## C15 LaMg2 (Fd-3m)
r2SCAN results
position of the reflectivity dip: 720 nm
dip reflectivity R_dip: 66 %